Simulation summary

r²SCAN predicts that PdRuV (No. 36) has a formation energy of -0.21 eV/atom. r2SCAN+U predicts that Ba2FeCmO6 (No. 225) has a formation energy of -2.68 eV/atom. r²SCAN gives AlAuLaZn2 (No. 44) a formation energy of -0.58 eV/atom. r2SCAN+rVV10 predicts that BiZn (No. 194) has a formation energy of 0.13 eV/atom. r²SCAN predicts that NpPuO4 (R-3m) has a formation energy of -3.64 eV/atom. r²SCAN predicts that CrMnRu2 (No. 38) has a formation energy of 0.06 eV/atom. r2SCAN+rVV10 gives S4SnY2 (No. 227) a formation energy of -1.79 eV/atom. r²SCAN predicts that CHf2Mn2Si2 (No. 12) has a formation energy of -0.60 eV/atom.